crystal; symmetry; case; functional; net spin moment [μB/atom]; measured
Mo2W2ReS9Te; No. 8; -; HSE06+D3(BJ); 0.07; -
Co2Pt3; No. 139; (110) surface plane, 5.7 Å film; HSE12s; 1.23; -
FePtNi; No. 5; (100) surface plane, 8.5 Å film; hybrid DFT (HSE06); 1.54; -
PtNi3; No. 12; -; PBEsol+SOC; 0.53; Ni0.75Pt0.25 (alloy): saturation moment per atom 0.44 μB